compound, symmetry, system, functional, remark, "binding energy to the dislocation (positive if they attract, charge 0) [eV]"
Si, Fd-3m, "interstitial Ru at the Lomer edge dislocation, Burgers vector 1/2⟨110⟩, line along ⟨110⟩, glide plane (001), core structure: 5/7 ring, one defect per 15.4 Å of line", dielectric-dependent r2SCAN hybrid on r2SCAN geometries, the same calculation in r2SCAN missed its lab check; the crystal between the cell's cores is strongly sheared, 0.37